clean surface of amorphous Al2O3, ligand transfer O* + SiF4 → O-SiF3* + F*, which hands F to a top Al atom (originally bonded to 3 O), cell area 1.11 nm²
functional: RPBE//r2SCAN+rVV10
remark: not checked against measurements; one patch of a glass that a learned potential made; the saddle may be that of another motion
activation energy from the adsorbed state: -0.06 eV
transition-state energy relative to the separated reactants: -1.19 eV
reverse activation barrier, Ea,rev: 0.14 eV
overall activation barrier (maximum energy increase from any state to a subsequent one): 0.00 eV

bare α-MoO3(010), etch step ClF3(g) → ClF2 (on 1 O) + F (on 1 Mo) (ClF3 breaking its Cl-F bond), 1.29 nm² cell
functional: HSE06-D3(BJ)//r2SCAN+rVV10
remark: not checked against measurements; the slab may be too thin
activation energy from the adsorbed state: 0.71 eV
transition-state energy relative to the separated reactants: 0.48 eV
reverse activation barrier, Ea,rev: 0.27 eV
overall activation barrier (maximum energy increase from any state to a subsequent one): 0.71 eV